DFT results

We ran r2SCAN on HSE06 geometries on the tantalum–yttrium complex (Ta(Hf)–Y(Hf)) in m-hafnia (charge -1, spin 1/2, about C1 symmetry, nucleus: O with 3 Hf at 2.11 to 2.28 Å and 1 Ta at 2.21 Å, 2.21 Å from the atom with the most spin) (remark: in a test radical the isotropic part was over 25% off the all-electron value) and found that its a_iso(¹⁷O) is -3.37 MHz and its anisotropic part b of the ¹⁷O hyperfine interaction (A∥ = a_iso + 2b) is -3.79 MHz.

We ran HSE06 on the gallium–nitrogen complex (Ga(Al)–N(O)) in corundum (aluminum oxide) (charge 0, spin 1/2, about C1 symmetry, nucleus: O with 4 Al at 1.87 to 2.02 Å, 2.66 Å from the atom with the most spin) and found that its a_iso(¹⁷O) is -15.5 MHz, its anisotropic part b of the ¹⁷O hyperfine interaction (A∥ = a_iso + 2b) is -7.47 MHz, its ¹⁷O CQ is 2.41 MHz, its EFG asymmetry (Vxx − Vyy)/Vzz is 0.55, its ∫(ρ↑ − ρ↓) dV over the atom's Voronoi cell is 0.043 electrons and its s-orbital spin population in the atom's PAW sphere is 0.002 electrons.

We ran r2SCAN on HSE06 geometries on the aluminum–carbon complex (Al(Zr)–C(O)) in m-zirconium dioxide (charge +2, spin 1/2, on the O site with 3 Zr at a mean 2.09 Å, about C1 symmetry, nucleus: O with 1 C at 1.34 Å and 2 Zr at 2.10 to 2.36 Å, 1.34 Å from the atom with the most spin) (remark: in a test radical the isotropic part was over 25% off the all-electron value) and found that its a_iso(¹⁷O) is -19.3 MHz and its anisotropic part b of the ¹⁷O hyperfine interaction (A∥ = a_iso + 2b) is -17.4 MHz.

When Cl on O's site next to Zn on Ga's site in β-Ga2O3 [C2/m] (charge +1, spin 1/2, on the Ga site with 4 O at a mean 1.84 Å and the O site with 3 Ga at a mean 1.91 Å, about C1 symmetry, nucleus: O with 3 Ga at 1.88 to 2.08 Å, 2.34 Å from the atom with the most spin) is calculated with PBEsol on HSE06 geometries, the a_iso(¹⁷O) is -35.8 MHz, the anisotropic part b of the ¹⁷O hyperfine interaction (A∥ = a_iso + 2b) is -47.7 MHz, the ¹⁷O CQ is -0.45 MHz and the ∫(ρ↑ − ρ↓) dV over the atom's Voronoi cell is 0.302 electrons.

We ran r2SCAN on HSE06 geometries on the fluorine–titanium complex (F(O)–Ti(Hf)) in HfZrO₄ (HZO) [#7] (polar orthorhombic phase, Hf and Zr in alternate (001) planes, charge 0, spin 1/2, on the O site with 2 Hf and 1 Zr at a mean 2.11 Å, about C1 symmetry, nucleus: O with 1 Hf at 2.02 Å, 1 Zr at 2.11 Å and 1 Ti at 2.12 Å, 2.12 Å from the atom with the most spin) (remark: in a test radical the isotropic part was over 25% off the all-electron value) and found that its a_iso(¹⁷O) is -0.01 MHz and its anisotropic part b of the ¹⁷O hyperfine interaction (A∥ = a_iso + 2b) is -1.88 MHz.